DFT results

Crystal & System & Theory & Remark & Oxygen 1s core-level binding energy minus its mean value in the film without defects [eV] \\
\hline
low-density a-InGaZnO$_4$ (ρ = 5.24 g/cm³) & O atom (neighbours Ga at 1.82 Å (which has 4 O), Ga at 1.85 Å (4 O), Ga at 2.01 Å (4 O); 2.6 Å from the defect) at interstitial H (charge -1; as H on metal; nearest metals Ga at 1.6 Å, In at 2.7 Å, Ga at 2.7 Å, Ga at 2.9 Å and Zn at 2.9 Å) & r2SCAN ΔSCF & not checked against measurements; a learned potential made the glass; usually not the lowest form at this charge; without the cell's charged background, about 0.2 eV higher per unit of positive charge & 0.31 \\